Q: What does r²SCAN give for an O atom (bonded to 2 In and 2 Zn; 2.65 Å from the defect) at an O vacancy with one H 3.6 Å away (charge -1; as H on metal; the missing O was bonded to 2 In and 2 Zn; the metals nearest to the vacant site are In at 1.8 Å, In at 2.1 Å, Zn at 2.3 Å, Zn at 2.4 Å and In at 3.5 Å) in In-Ga-Zn oxide (amorphous, 1:1:4 metal atomic ratio) (remark: such values missed their lab check; a learned potential made the glass; it may ionize in a larger cell; metals trap two of the electrons, and in HSE06 such forms are almost never as stable as charge +1)?
A: The electric quadrupole coupling constant C_Q of the O-17 nucleus is -1.56 MHz and the electric-field-gradient (EFG) asymmetry η is 0.78.

Task: estimate the HSE06 on r2SCAN geometries result for an O atom (bonded to 2 In and 1 Zn; 2.83 Å from the defect) at an O vacancy holding one H (charge -1; as H on metal; the missing O was bonded to 2 In, 1 Ga and 1 Zn; nearest metals In at 1.8 Å, Zn at 1.9 Å, Ga at 2.3 Å, In at 2.6 Å and Zn at 3.0 Å) in amorphous-phase InGaZnO₄ (remark: such values missed their lab check; a learned potential made the glass; it may ionize in a larger cell; metals trap two of the electrons, and in HSE06 such forms are almost never as stable as charge +1).
Answer: electric quadrupole coupling constant C_Q of the O-17 nucleus 5.22 MHz

Q: What does LAK on r2SCAN geometries give for an O atom (bonded to 2 Ga and 2 Zn; 3.64 Å from the defect) at an O vacancy (charge 0; the missing O was bonded to 1 Ga and 3 Zn; nearest metals Ga at 1.4 Å, Zn at 1.6 Å, Zn at 2.2 Å, Zn at 2.3 Å and Zn at 3.2 Å) in amorphous Ga-Zn oxide (Ga:Zn = 1:2) (remark: such values missed their lab check; a learned potential made the glass)?
A: The electric quadrupole coupling constant C_Q of the O-17 nucleus is 1.63 MHz.

Task: estimate the LAK on r2SCAN geometries result for an O atom (bonded to 1 Ga and 2 Zn; 2.93 Å from the defect) at an O vacancy holding two H (charge +2; as one H on metal and a hydroxyl; the missing O was bonded to 1 Ga and 2 Zn; nearest metals Ga at 1.7 Å, Zn at 2.1 Å, Zn at 2.1 Å, Zn at 2.9 Å and Zn at 3.8 Å) in amorphous Ga-Zn mixed oxide with a molar Ga-to-Zn ratio of 1:1 (remark: such values missed their lab check; a learned potential made the glass).
Answer: electric quadrupole coupling constant C_Q of the O-17 nucleus 4.43 MHz

Task: estimate the LAK on r2SCAN geometries result for an O atom (bonded to 4 Zn; 3.27 Å from the defect) at an O vacancy with one H 3.5 Å away (charge -1; as H on metal; the missing O was bonded to 1 In and 3 Zn; the metals nearest to the vacant site are In at 1.6 Å, Zn at 1.9 Å, Zn at 2.6 Å, Zn at 2.6 Å and Zn at 3.0 Å) in amorphous In-Zn mixed oxide with a molar In-to-Zn ratio of 1:5 (remark: such values missed their lab check; a learned potential made the glass; metals trap two of the electrons, and in HSE06 such forms are almost never as stable as charge +1; includes a lasting rearrangement of the glass).
Answer: electric quadrupole coupling constant C_Q of the O-17 nucleus 2.90 MHz

Q: What does LAK on r2SCAN geometries give for an O atom (neighbours Zn at 2.12 Å (which has 5 O), In at 2.13 Å (6 O), In at 2.14 Å (6 O), In at 2.26 Å (4 O); 3.0 Å from the defect) at an O vacancy holding one H (charge -1; as H on metal; the missing O was bonded to 4 In; nearest metals In at 2.0 Å, In at 2.4 Å, Zn at 2.6 Å, In at 2.8 Å and In at 2.8 Å) in amorphous In-Ga-Zn oxide (In:Ga:Zn = 10:1:1) (remark: such values missed their lab check; a learned potential made the glass; it may ionize in a larger cell; metals trap two of the electrons, and in HSE06 such forms are almost never as stable as charge +1; includes a lasting rearrangement of the glass)?
A: The electric quadrupole coupling constant C_Q of the O-17 nucleus is 2.54 MHz and the electric-field-gradient (EFG) asymmetry η is 0.75.

Q: What does LAK on r2SCAN geometries give for an O atom (bonded to 3 Ga; 2.72 Å from the defect) at an O vacancy holding two H (charge 0; as two H on metals; the missing O was bonded to 2 Ga and 1 Zn; nearest metals Ga at 1.7 Å, Zn at 2.6 Å, Ga at 2.6 Å, Ga at 3.1 Å and Ga at 3.1 Å) in In-Ga-Zn oxide (amorphous, 1:2:1 metal atomic ratio) (remark: such values missed their lab check; a learned potential made the glass; includes a lasting rearrangement of the glass)?
A: The electric quadrupole coupling constant C_Q of the O-17 nucleus is 5.40 MHz.

Q: What does r²SCAN give for an O atom (bonded to 1 Ga and 2 Zn; 1.76 Å from the defect) at interstitial H (charge +1; as a hydroxyl; nearest metals Zn at 2.4 Å, Ga at 2.5 Å, Zn at 2.6 Å, Zn at 2.6 Å and Zn at 2.8 Å) in amorphous Ga-Zn mixed oxide with a molar Ga-to-Zn ratio of 1:5 (remark: such values missed their lab check; a learned potential made the glass; includes a lasting rearrangement of the glass)?
A: The electric quadrupole coupling constant C_Q of the O-17 nucleus is 3.82 MHz and the electric-field-gradient (EFG) asymmetry η is 0.26.